Q: What does GGA-PBEsol give for Ca on the Mg site (4-fold site) in beta′-Mg9Si5 (1/18 substitution)?
A: The substitution energy is -0.6 eV.

Q: What does vdW-DF-cx give for Ga on the Ge site in Cr3Ge (Pm-3n) (1/8 substitution)?
A: The substitution energy is 0.2 eV.

Q: What does r2SCAN+rVV10 give for In on the Ge site (site 2 of 3) in Ge5Te6 (C2/m) (1/15 substitution)?
A: The substitution energy is -0.9 eV.

Q: What does r2SCAN+SOC give for Sn on the Ga site (11-fold site) in YZnGa5 (P4/mmm) (1/20 substitution) (remark: doubtful: it includes the strain energy of another functional's geometry)?
A: The substitution energy is 0.5 eV.

Task: estimate the GGA-PBEsol result for In on the Sb site in Zr6PtSb2 (P31m) (1/12 substitution).
Answer: substitution energy 1.5 eV

Q: What does LDA give for Hg on the Al site in AgCd2AlS4 (I-42m) (1/4 substitution) (remark: doubtful: it includes the strain energy of another functional's geometry)?
A: The substitution energy is 3.3 eV.

Q: What does LDA give for P on the S site in braggite (PdPt3S4) (1/16 substitution) (remark: doubtful: it includes the strain energy of another functional's geometry)?
A: The substitution energy is 0.7 eV.

Task: estimate the SevenNet-l3i5 (machine-learned potential) result for F on the Cl site (6-fold site) in RbCl2 (I4/mmm) (1/20 substitution).
Answer: substitution energy -1.3 eV

Q: What does HSE give for Ti substituting for Hf in LaHf2Pd9 (P4/mmm) (1 in 4)?
A: The substitution energy is 1.2 eV.

Q: What does GGA-PBEsol give for Pb substituting for Mg in ilmenite-type MgGeO3 (R-3) (1 in 8)?
A: The substitution energy is 5.6 eV.

Q: What does GGA-PBEsol give for O substituting for N (site 1 of 4) in Sn3Ge2SiN8 (R3m) (1 in 32)?
A: The substitution energy is -2.1 eV.

Q: What does r2SCAN+SOC give for Pt on the Ir site in Ca2La2Ir (P2/m) (1/6 substitution) (remark: doubtful: it includes the strain energy of another functional's geometry)?
A: The substitution energy is -0.6 eV.

Task: estimate the GGA-PBEsol result for Pb on the Ga site (next to 1 As, 2 P and 1 Sb) in Ga3PAsSb (Pmn21) (1/12 substitution) (remark: doubtful).
Answer: substitution energy 1.5 eV

Task: estimate the HSE result for Ti on the Pd site (site 1 of 2) in TiAl3-type TaPd3 (1/27 substitution).
Answer: substitution energy 0.9 eV

Q: What does HSE give for P on the O site (3-fold site) in β-AgAlO2 (1/16 substitution)?
A: The substitution energy is 5.0 eV.

Q: What does r2SCAN+rVV10 give for Ti on the Y site in tetragonal YSi2 (1/10 substitution)?
A: The substitution energy is 2.1 eV.